First-principles data

Task: estimate the B3LYP-D4/C-PCM result for the first transition state in the aqueous cleavage of the Zr-O bond of ZrF3-OSi(OH)3 (a cluster model of a silicate of Zr) by HF2⁻ (3 further explicit waters, etchant at 1 mol/L, a path on which the metal first binds the new group; at this point: Zr-F forms and H transfer).
Answer: Zr–O distance to the leaving group 2.010 angstrom, abs(ν_imag) 116 cm-1, incipient Zr–F bond length 2.921 angstrom and forming bond–leaving group bond angle 80 degrees

Task: estimate the DFT (r2SCAN) result for a Zn atom (bonded to 4 O and 1 H; to 4 O without the defect; 2.19 Å from the defect) at interstitial H (charge -1; as H on metal; nearest metals In at 1.8 Å, Zn at 2.2 Å, Zn at 2.5 Å, In at 2.7 Å and In at 3.0 Å) in amorphous indium zinc oxide with an atomic In:Zn ratio of 2:1 (remark: such values missed their lab check; a learned potential made the glass; usually not the lowest form at this charge; includes a lasting rearrangement of the glass).
Answer: ⁶⁷Zn quadrupole coupling constant (C_Q) -20.3 MHz and EFG asymmetry parameter η 0.38